Simulation summary

hexagonal AmCl₃ [P6₃/m, No. 176], (0001)-oriented surface, 8.2 Å slab | PBEsol+U (remark: doubtful: it includes the strain energy of another functional's geometry) | γ_surf 0.21 J/m2
monoclinic Se₆TeTi₂ [C2/m, No. 12], nanosheet, layer number N = 1 | rVV10 (remark: doubtful: the gap is so narrow that the bands may be inverted) | effective mass of electrons 0.65 m_e
monoclinic Pb₂SeSn₂Te₃ [C2/m, No. 12], (010)-oriented surface, 4.4 Å slab | HISS | calculated minimum direct energy gap 1.620 eV
Mo₃NS₅Se₆Ta₃, nanosheet, middle pair | HSE (remark: doubtful: the cells may differ in a second way, such as a distortion that only some of them made, so their differences needn't come from the stated change) | electronic DOS in a window of about ±0.4 eV centered on the Fermi energy 0.233 states/eV per atom
cubic PdZn₇ [Fm3̄m, No. 225], Al_Zn (next to 12 Zn), site fraction 1/28 | GGA-PBEsol | electronic DOS in a window of about ±0.4 eV centered on the Fermi energy 0.283 states/eV per atom
cubic Ga₄MnO₈Zn [F4̄3m, No. 216] | MACE-MPA-0 (machine-learned potential) | G_Hill 62.53 GPa | E_VRH 166.3 GPa | highest Gamma-point phonon wavenumber of the calculated cell 668.6 cm⁻¹ | energy of mixing ΔE_mix (reference states: ZnGa₂O₄ and MnGa₂O₄, both in space group Fd3̄m) 9.479 meV per atom | polycrystalline Poisson's ratio ν (Hill average) 0.330 | longitudinal wave velocity of the polycrystalline aggregate 6.610 km/s
rhombohedral AgCrTe₂ [R3̄m, No. 166], (112̄0)-oriented surface, 3.9 Å slab | r²SCAN+SOC | total magnetic moment per atom 0.76 Bohr magnetons per atom
URhGa5 [P4/mmm] | PBEsol+SOC | electronic DOS in a window of about ±0.4 eV centered on the Fermi energy 0.916 states/eV per atom
trigonal S₅Se₃TaW₃ [P3m1, No. 156], Cuᵢ×, 36 atoms/cell | r²SCAN+D3(BJ) | largest displacement of a host atom 1.463 Å
monoclinic CoTaTe₂ [P2₁/c, No. 14], nanosheet, layer number N = 1 | LDA (remark: doubtful: it includes the strain energy of another functional's geometry) | E_form -0.21 eV per atom
orthorhombic CrMgS₄Sc [Imma, No. 74] | GGA-PBEsol | largest local magnetic moment (spin contribution) 2.756 μ_B
tetragonal AlCrPt₂ [P4/mmm, No. 123], Al_Cr×, 32-atom host supercell, chemical potentials taken from the elemental phases | LDA (remark: doubtful: it includes the strain energy of another functional's geometry) | E_f -2.19 eV